First-principles data

Q: What does ωB97M-V//ωB97X-D3(BJ) give for gaseous FeCp(SiH3)(CO)2 (name: dicarbonyl(cyclopentadienyl)(silyl)iron)?
A: The Fe 3d character of the added electron's orbital in the geometry-optimised anion is 55 %, the C 2p character of the added electron's orbital in the geometry-optimised anion is 24 %, the C 2s character of the added electron's orbital in the geometry-optimised anion is 11 %, the excess-electron orbital weight outside the occupied free-atom shells (relaxed anion) is 4 % and the RMS radius of the excess-electron orbital in the relaxed anion is 1.7 Å.

Q: What does ωB97M-V//ωB97X-D3(BJ) give for gaseous FeBr(CO)4 (name: bromotetracarbonyliron)?
A: The Fe 3d character of the added electron's orbital in the geometry-optimised anion is 58 %, the C 2p character of the added electron's orbital in the geometry-optimised anion is 18 %, the O 2p character of the added electron's orbital in the geometry-optimised anion is 12 %, the Br 4p character of the added electron's orbital in the geometry-optimised anion is 4 %, the C 2s character of the added electron's orbital in the geometry-optimised anion is 4 % and the RMS radius of the excess-electron orbital in the relaxed anion is 1.6 Å.

Q: What does ωB97M-V//ωB97X-D3(BJ) give for gaseous FeI(CO) (name: carbonyliodoiron) (remark: spin-contaminated)?
A: The Fe 3d character of the added electron's orbital in the geometry-optimised anion is 59 %, the Fe 4s character of the added electron's orbital in the geometry-optimised anion is 38 % and the RMS radius of the excess-electron orbital in the relaxed anion is 1.5 Å.

Q: What does ωB97M-V//ωB97X-D3(BJ) give for gaseous Fe(C2H4)(CO)3 (name: tricarbonyl(ethylene)iron)?
A: The Fe 3d character of the added electron's orbital in the geometry-optimised anion is 65 %, the C 2p character of the added electron's orbital in the geometry-optimised anion is 13 %, the C 2s character of the added electron's orbital in the geometry-optimised anion is 9 %, the O 2p character of the added electron's orbital in the geometry-optimised anion is 6 %, the excess-electron orbital weight outside the occupied free-atom shells (relaxed anion) is 5 % and the RMS radius of the excess-electron orbital in the relaxed anion is 1.4 Å.